{"compound": "zinc blende InP", "system": "Pt at an interstitial site, charge state q = 0", "method": "r2SCAN meta-GGA", "remark": "rough, as an atom is too loosely held to be harmonic", "harmonic platinum–phosphorus stretch constant for the 2 closest phosphorus atoms [eV/Å²]": 5.5, "bond-stretching force constant k between Pt and its nearest In neighbor [eV/Å²]": 8.2, "k_stretch(Pt–P) for the 3rd nearest P [eV/Å²]": -0.1, "radial force constant kr between Pt and each of the 2nd to 3rd closest neighbouring In atoms [eV/Å²]": 3.0}